First-principles data

- adsorbate-free W(110), surface W atom (bonded to 10 W, and to 3 C of the adsorbate; level with the adsorbate-free surface's top heavy atom) beside reacted thiophene (split into C4H4 (on W) and S (on W)), adsorbate coverage of 0.88 per nm²: r2SCAN+rVV10 (remark: other products may be lower) lower end of the W–W bond-length range 2.68 angstrom, maximum W–W bond length 3.25 angstrom, minimum W–C bond distance to the adsorbed species 2.21 angstrom, d$_{max}$(W–C) to the adsorbate 2.63 angstrom